First-principles data

Formula & Space group & Case & Functional & Result \\
\hline
CaMgAu2Al & F222 & - & r2SCAN & lattice parameter a 5.963 Å; b-axis lattice constant 5.965 Å; c-axis lattice parameter 11.90 Å; crystal density 7.618 g/cm3; average nearest-neighbor distance 2.771 Å; Al–neighbour distance averaged over the 8 closest atoms 2.812 Å \\
trigonal Nb3Co2Cu & #164 & +2% uniaxial strain parallel to [11-20] & r2SCAN & lattice parameter a 4.291 Å; c-axis lattice parameter 5.313 Å; crystal density 8.901 g/cm3; average nearest-neighbor distance 2.538 Å; shortest bond length from Cu to its first coordination sphere 2.657 Å; maximum distance from Cu to its first-shell neighbors 2.889 Å \\
rhombohedral TlAlPAs & #160 & - & r2SCAN & lattice parameter a 4.141 Å; c-axis lattice parameter 40.59 Å; crystal density 5.576 g/cm3; average nearest-neighbor distance 2.483 Å \\
monoclinic IrPt2 & #12 & - & PBEsol & lattice parameter a 4.757 Å; b-axis lattice constant 8.240 Å; c-axis lattice parameter 2.761 Å; crystal density 21.93 g/cm3; average nearest-neighbor distance 2.725 Å; Ir–neighbour distance averaged over the 12 closest atoms 2.747 Å \\